With ωB97M-V//ωB97X-D3(BJ), we obtain for the Nb(SH)3 + SH dissociation channel of the isolated Nb(SH)4 molecule (remark: not checked against measurements) a bond dissociation energy at 0 K of 3.40 eV. With ωB97M-V//ωB97X-D3(BJ), we obtain for the gas-phase dissociation Ni(CO)3(PMe3) → Ni(CO)2(PMe3) + CO (remark: not checked against measurements) a bond dissociation energy at 0 K of 1.11 eV. With PBE0-D3(BJ)//ωB97X-D3(BJ), we obtain for the gas-phase dissociation AlCl2(NH2) → AlCl(NH2) + Cl (remark: not checked against measurements) a bond dissociation energy at 0 K of 4.96 eV. Calculations on the gas-phase dissociation AlMe3(NH3) → AlMe3 + NH3 with B2GP-PLYP-D3(BJ)//ωB97X-D3(BJ) (remark: not checked against measurements) yield a bond dissociation energy at 0 K of 0.98 eV. With r2SCAN-D4//ωB97X-D3(BJ), we obtain for the gas-phase bond fission of NH2Br yielding NH2 + Br (remark: not checked against measurements) a bond dissociation energy at 0 K of 2.06 eV. Calculations on the gas-phase dissociation Mo(CO)2(NH3) → Mo(CO)(NH3) + CO with r2SCAN-D4//ωB97X-D3(BJ) (remark: not checked against measurements; a ground state's spin is unsure) yield a bond dissociation energy at 0 K of 2.08 eV. Calculations on the Ir–Cl bond in gas-phase IrCl with CCSD(T)//ωB97X-D3(BJ) (remark: not checked against measurements) yield a bond dissociation energy at 0 K of 3.45 eV. Calculations on the gas-phase dissociation Hf(NMe2)2(OH) → Hf(NMe2)2 + OH with ωB97M-V//ωB97X-D3(BJ) (remark: not checked against measurements) yield a bond dissociation energy at 0 K of 5.36 eV. Calculations on the AsH2 + SH dissociation channel of the isolated AsH2(SH) molecule with ωB97M-V//ωB97X-D3(BJ) (remark: not checked against measurements) yield a bond dissociation energy at 0 K of 2.54 eV. With r2SCAN-D4//ωB97X-D3(BJ), we obtain for the gas-phase dissociation TaF5(py) → TaF4(py) + F (py: pyridine) (remark: not checked against measurements) a bond dissociation energy at 0 K of 6.37 eV. With r2SCAN-D4//ωB97X-D3(BJ), we obtain for the gas-phase dissociation SiH2(py) → SiH2 + pyridine (py: pyridine) (remark: not checked against measurements) a bond dissociation energy at 0 K of 1.54 eV. Calculations on the gas-phase dissociation Zr(OtBu) → Zr + OtBu with CCSD(T)//ωB97X-D3(BJ) (remark: not checked against measurements; an atom's spin-orbit lowering may be too small) yield a bond dissociation energy at 0 K of 5.12 eV.